Calculated properties

With rev-vdW-DF2, we obtain for the neutral point defect Ga_{Sb} (site 3 of 3) in ordered GaP₀.₃₇₅As₀.₂₅Sb₀.₃₇₅ (P3m1) (calculated in a cell of 48 atoms) a calculated gap between filled and empty levels of 0.000 eV.

Calculations on the point defect N_{O} in SrZnO₂ (R3̄m) (1 out of 14) with HSE06 yield a calculated gap between filled and empty levels of 1.856 eV, a net spin moment of the cell of 1 μB and a largest spin moment on one atom of 0.585 μB.

With rVV10, we obtain for the point defect Mo_{Sn} in SnSb₂Te₄ (R3̄m) (1 out of 4) (remark: doubtful: the moment doesn't fit the electron count, so bands are partly filled on this k-mesh) a calculated gap between filled and empty levels of 0.000 eV.

With r²SCAN, we obtain for the point defect Li_{Zn} in a sheet of ZnIn₂Se₄ (1 out of 4) (remark: doubtful: the moment doesn't fit the electron count, so bands are partly filled on this k-mesh) a calculated gap between filled and empty levels of 0.000 eV.

With SCAN+rVV10, we obtain for the point defect Li_{Sn} in rock-salt SnSe (Fm3̄m) (1 out of 16) a calculated gap between filled and empty levels of 0.000 eV.

With CAM-B3LYP, we obtain for Tl substituting for In (site 1 of 2) in Cu2ZnIn2S5 (P1) (1 in 8) a calculated gap between filled and empty levels of 3.764 eV.

With HSE06, we obtain for the neutral point defect Liᵢ in NaTlCdTe₂ (C2/m) (calculated in a cell of 30 atoms) a calculated gap between filled and empty levels of 0.000 eV.

With PBEsol, we obtain for the point defect Cr_{Mn} in defect chalcopyrite MnGa₂Se₄ (1 out of 5) a calculated gap between filled and empty levels of 0.053 eV.